formula, symmetry, case, theory, remark, result
O_ad on CoSi2(111) (Si termination), -, "2.0 O atoms/nm², most stable site", RPBE on rescaled rev-vdW-DF2 geometries, the same calculation in rev-vdW-DF2 missed its lab check on pure metals; the thin clean slab is slightly more stable with its upper planes slid, ΔE_ads for H2O(g) + * → O* + H2(g) (negative if exothermic) 0.16 eV
Si28B6P4O75 model of BPSG with three B and two P for every 14 Si, -, "reaction P=O + H2O → P(OH)-OH of one molecule with one P=O bond, at one 1.45 Å bond picked as typical, with the attacked P bonded to O at 1.45, O at 1.57, O at 1.57 and O at 1.58 Å, and the double bond's O to P at 1.45 Å, the 2nd of 2 such, with the molecule beside it, before it reacts", r2SCAN+rVV10, the glass is a bond-switching model, net atomic charge on the attacked P (Bader) 3.76 e; AIM charge on the O of the double bond -1.47 e; Bader charge on the O atom of the molecule -1.27 e; Bader charge of the transferred hydrogen 0.65 e
cubic zinc-blende GaN with 12.5% of the cations substituted by Ca and 12.5% by Hf, -, "stress-free, one quasi-random Ga36Ca6Hf6N48 cell", DFT (LDA), not checked against measurements, lattice parameter a 4.596 Å
one Li atom on defect-free freestanding single-layer 1T-TiS2, -, "where it lands, in a periodic sheet of 48 atoms", r2SCAN+rVV10, -, work function on the side with the atom 5.15 eV
LiRh2Si2, "P4/mbm, No. 127", r2SCAN structure, r2SCAN + SOC, -, Fermi velocity averaged over the Fermi surface 7.02 ×10⁵ m/s
polar orthorhombic (Pca21) HfO2 with Si on 6.25% of the cation sites, -, "(001) film at +1% biaxial strain, one quasi-random Hf30Si2O64 cell, uniform polarization reversal through the tetragonal structure", r2SCAN+rVV10, the polar phase is strongly distorted; the tetragonal structure is distorted, volume per cation site (TS) 33.54 Å^3; computed bandgap (at the transition state) 4.93 eV
[Co(H2O)6]²⁺(aq) + CH4N2S(aq) ⇌ [Co(CH4N2S)(H2O)5]²⁺(aq) + H2O, -, "ligand, in any protonation state: thiourea", r2SCAN-D4/SMD//B3LYP-D4 with no outer waters, the same calculation in ωB97M-V/SMD missed its lab check; the method's mean absolute error on like measurements is 8.8 log units, binding constant expressed as log10 K at 25 °C 1.1
the reaction BHN(C(CH3)(NCH3))(CH3)* → Me-amd* + BH* on Ir(111), -, "Me-amd: N,N'-dimethylacetamidinate", RPBE//rev-vdW-DF2, not checked against measurements, reaction energy for separately adsorbed reactants and products -0.38 eV
β-silicon nitride, -, "missing silicon atom neighboring substitutional germanium on the silicon site, charge -1, spin 1/2, about C1 symmetry, nucleus: Ge with 4 N at 1.80 to 1.87 Å, part of the defect, 3.73 Å from the atom with the most spin", PBEsol on HSE06 geometries, -, germanium-73 quadrupole coupling constant (QCC) -39.8 MHz; site spin magnetisation (Voronoi-cell integration) 0.000 electrons
wurtzite GaN with Y on 8.33% of the cation sites, -, "(0001) film at -2% biaxial strain, one quasi-random Ga44Y4N48 cell, lowest unconstrained path found for polarization reversal in 48 formula units", r2SCAN+rVV10, -, volume per cation site (TS) 23.55 Å^3; axial ratio c/a at the transition state 1.712; computed bandgap (at the transition state) 2.29 eV
elementary step SiClCH2CHCH2* → SiCH2CHCH2* + Cl* at the Ni/Si-terminated (111) surface of NiSi, -, -, RPBE//rev-vdW-DF2, not checked against measurements; the surface itself rearranges; a pose that displaces a surface atom is lower, reaction energy for separately adsorbed reactants and products -0.20 eV
t-phase HfO2 (space group P42/nmc) with 6.25 cation% Lu and 6.25 cation% Nb, -, "stress-free, one quasi-random Hf28Lu2Nb2O64 cell", DFT-HSE06, "not checked against measurements; the tetragonal cell is distorted, and is tetragonal only on average", smallest pseudocubic lattice constant 5.075 Å; intermediate edge length of the pseudocubic cell 5.086 Å; longest pseudocubic lattice parameter 5.197 Å
gaseous TaCl3I⁻, -, "triplet, anion of: trichloroiodotantalum", ωB97M-V//ωB97X-D3(BJ), "the singlet is spin-contaminated, so the true gap is probably about twice this", S–T gap E_singlet − E_triplet (without ZPVE) 0.27 eV
alpha-alumina, -, "substitutional fluorine on the oxygen site, charge -1, F relaxed off the site, like an interstitial beside a vacancy, no free-carrier scattering, 1e20 defects/cm³, 300 K, relaxation-time approximation", HSE06 (partly with r2SCAN force constants) + T-matrix and Boltzmann transport, the same calculation in r2SCAN missed its lab check on dopants that give free carriers; the defect's scattering is probably a little low, ν at 50% cumulative κL 5.0 THz; phonon mean-free-path threshold below which 50% of heat conduction occurs 33 nm
"In-Ga-Zn oxide (amorphous, 2:2:1 metal atomic ratio)", -, "O atom (bonded to 2 In and 1 Ga at 1.88 to 2.23 Å), defect-free, quenched sample 1", r2SCAN with semicore states, "such values missed their lab check; a learned potential made the glass; the sign means little, as η is near 1", ¹⁷O NMR quadrupolar coupling parameter C_Q -4.27 MHz
zinc oxide (ZnO), "P63mc, No. 186", "I_O at the (11-20) prismatic stacking fault, with a shift of 1/2[1-101], charge +1", DFT-r2SCAN, not checked against measurements, segregation energy at the site closest to the fault plane (negative = bound) -0.652 eV
gaseous TaCl5(NH3), -, name: amminepentachlorotantalum, ωB97M-V//ωB97X-D3(BJ), -, Ta(5d) character of the attached electron's orbital at the anion's equilibrium geometry 68 %; Cl(3p) character of the attached electron's orbital at the anion's equilibrium geometry 23 %; excess-electron MO fraction outside the free atoms' occupied AO shells (optimized anion) 7 %; root-mean-square orbital radius r_rms of the excess electron (relaxed anion) 1.7 Å
interstitial H near the interface of amorphous Al2O3 on β-Ga2O3(-201), -, "1.1 Å into the amorphous Al2O3 from interface 2, bonded to 1 O at charge +1, bonded to 1 Ga at charge -1", DFT-HSE06, "one site in one model; a metastable level; the H stays a proton, with its electrons on the stack's own atoms; this method missed its lab check; includes rebonding", "vertical level above valence band of β-Ga2O3 (charge -1 to 0) 0.79 eV; E(q = 0, geometry of q = -1) − E(q = 0, relaxed geometry) 1.81 eV; 1D configuration coordinate offset ΔQ, charge states 0/-1 4.6 amu^½ Å"
"Mn at the Ir/SiO2 coincidence phase boundary, (111) plane of Ir against the O-terminated (0001) plane of α-quartz SiO2", -, "one solute atom per 0.83 nm², matched at 13:4 surface cells, rotated by 13.9°, SiO2 strained by -0.4% and -0.4%", DFT-r2SCAN, "not checked against measurements; an idealized interface, with no sites tried inside the SiO2; the partner has distorted; a lower, rearranged form isn't counted; the fracture surfaces are metastable; the bare oxygen-rich face may have a lower form", "E_seg^FS, solute from a bulk substitutional site in Ir to the Ir fracture surface (negative = binding) -0.42 eV"
free pair of neutral nickel and indium atoms, -, "lowest electronic state found, relative to the separate atoms", scalar-relativistic r2SCAN, not checked against measurements, interaction potential at an internuclear distance of 0.7 Å 626.6 eV; interaction potential at an internuclear distance of 0.8 Å 380.8 eV; interaction potential at an internuclear distance of 0.9 Å 239.7 eV; interaction potential at an internuclear distance of 1 Å 152.5 eV; interaction potential at an internuclear distance of 1.1 Å 97.06 eV; interaction potential at an internuclear distance of 1.2 Å 61.20 eV
amorphous HfO2 with 6.7 OH per nm², -, "reaction O-H* + Hf(MeCp)2Me(OMe) → O-Hf(MeCp)2(OMe)* + CH4 (Hf(MeCp)2Me(OMe) = methoxo(methyl)bis(methylcyclopentadienyl)hafnium) at a full inhibitor layer of aniline (bound by aniline + OH* → C6H6N* + H2O; 4.2 per nm²), 1.19 nm² cell, gas at 10 Pa", transition-state theory on optB88-vdW//r2SCAN+rVV10, "not checked against measurements; a surface atom is drawn up, over an unknown barrier; from a constrained structure, not a true saddle; one patch of a glass that a learned potential made; with estimated vibrations", log10 of the forward rate constant from the adsorbed state (s⁻¹) at 250 °C -22.5
"gaseous 2,2,6,6-tetramethyl-3,5-heptanedione (enol) (Hthd)", -, "O atom (bonded to C; accepting an H bond from O), isolated molecule", r2SCAN on r2SCAN+rVV10 geometries, -, ground-state Bader charge of O -1.18 e; Bader charge of O with the core hole (hole charge included) -0.70 e
the gas-phase ion-pair formation e⁻ + Co(MeCp) → Co⁺ + MeCp⁻ + e⁻, -, -, CCSD(T)//ωB97X-D3(BJ), not checked against measurements, thermodynamic energy threshold E_thr at 0 K 9.07 eV
amorphous In2O3, -, "In atom (bonded to 6 O; 2.89 Å from the defect) at interstitial H (charge -1; as H on metal; nearest metals In at 1.8 Å, In at 1.9 Å, In at 2.8 Å, In at 2.9 Å and In at 3.5 Å)", DFT-r2SCAN, "not checked against measurements; a learned potential made the glass; usually not the lowest form at this charge; without the cell's charged background, about 0.2 eV higher per unit of positive charge; with the core hole its sign may differ", In 1s XPS binding energy shift (initial-state approximation) referenced to the mean of all In sites in the defect-free film 0.00 eV; defect-induced initial-state shift in the In 1s binding energy of the same atom 0.04 eV
amorphous indium-gallium oxide (1:2 In:Ga), -, "Ga atom (bonded to 4 O at 1.82 to 1.89 Å), defect-free, quenched sample 1", LAK on r2SCAN geometries, "such values missed their lab check; a learned potential made the glass; the sign means little, as η is near 1", nuclear quadrupole coupling constant C_Q of ⁷¹Ga -17.2 MHz
silicon (Si), -, "manganese at an interstitial site, charge +1, spin 2, about C3v symmetry, nucleus: Si with 4 Si at 2.35 to 2.43 Å and 1 Mn at 2.78 Å, 2.78 Å from the atom with the most spin, mean of 3 alike", r2SCAN on HSE06 geometries, the isotropic part lacks core polarization, isotropic ²⁹Si hyperfine parameter A_iso -2.37 MHz; ²⁹Si dipolar hyperfine coupling T (A∥ = a_iso + 2T) -0.46 MHz
germanium (Ge), "Fd-3m, No. 227", "N substituting for Ge at an intrinsic stacking fault (ISF) on (111), charge 0, with its carrier, as in a heavily doped crystal, relative to its site in the bulk", r2SCAN (VASP), not checked against measurements, "site energy ΔE in a hexagonal (ABA) stacking environment, 0.4 Å from the central plane of the planar defect -0.049 eV; site energy ΔE in a hexagonal (ABA) stacking environment, 2.9 Å from the central plane of the planar defect 0.019 eV; relative energy of the site with local cubic stacking at a distance of 3.7 Å from the middle of the fault -0.046 eV; relative energy of the site with local cubic stacking at a distance of 10.3 Å from the middle of the fault 0.001 eV"
reaction CoCp(CO)2* + H* → Co(CO)2* + CpH* on Al/Co-terminated CoAl(110), -, -, optB88-vdW//rev-vdW-DF2, this method puts whole depositions too far uphill; the program warned about an electronic state, reaction energy for separately adsorbed reactants and products 0.25 eV
aqueous germanium–germanium bond oxidation in the GeH(GeH3)2–GeH3 cluster model of Ge with peracetic acid as the oxidant, -, "3 further explicit waters, etchant at 1 mol/L, one-step oxidation", ωB97M-V/SMD//B3LYP-D4, "this method missed its lab check; B3LYP-D4 and ωB97M-V disagree, so the saddle may be misplaced; probably too high, as this functional overestimates saddles with a long O-O bond; ωB97M-V's barriers for Ge and SiGe are far above those from measured etch rates", gas-phase electronic energy component of the Gibbs free energy of activation at 25 °C 109.2 kJ mol⁻¹; implicit-solvent correction to the activation free energy at 25 °C -11.2 kJ mol⁻¹; ZPE correction to the activation free energy at 25 °C -1.7 kJ mol⁻¹; thermal enthalpy term ΔH‡_therm of the Gibbs energy of activation at 25 °C 4.0 kJ mol⁻¹; −TΔS contribution to ΔG‡ at 25 °C 48.3 kJ mol⁻¹
"RuSi(110) (CsCl type, Ru/Si-terminated): cyclo[CH2CH2CH2CH2CHCH]* → cyclo[CH2CH2CH2CHCHCH]* + H*", -, -, harmonic transition-state theory on optB88-vdW//rev-vdW-DF2, the same calculation in rev-vdW-DF2 missed its lab check on barriers, "log10(k1/s⁻¹), forward step, T = 200 °C 3.8; log10(k1/s⁻¹), forward step, T = 300 °C 5.4; log10(k1/s⁻¹), forward step, T = 400 °C 6.4; log10 of the reverse rate constant in s⁻¹ at 300 °C, per site at unit coverages 7.7; log10 of the fraction of gas-phase collisions with the surface that lead to reaction at 300 °C -4.2"
Ru(OH)F4(ads) → RuOF4(ads) + H(ads) on the Ru(0001) surface, -, -, rev-vdW-DF2, -, "O–H distance in the transition state, breaking bond 1.44 Å; magnitude of the TS imaginary frequency with the slab atoms held fixed 1137 1/cm; total net Bader charge of the adsorbed species in the TS geometry -1.53 e; zero-point energy correction to the forward activation energy -0.21 eV"
amorphous gallium-zinc oxide (2:1 Ga:Zn), -, "H atom (neighbours Ga at 1.68 Å (which has 3 O), Ga at 1.94 Å (4 O); nearest O at 2.46 and 2.60 Å) at an O vacancy holding one H (charge -1; as H on metal; the missing O was bonded to 3 Ga; nearest metals Ga at 1.9 Å, Ga at 1.9 Å, Ga at 2.3 Å, Zn at 3.2 Å and Ga at 3.3 Å)", DFT-r2SCAN, "such values missed their lab check, which had only other elements; a learned potential made the glass; metals trap two of the electrons, and in HSE06 such forms are almost never as stable as charge +1", ²H NMR quadrupolar coupling parameter C_Q 0.057 MHz; quadrupolar asymmetry parameter ηQ 0.19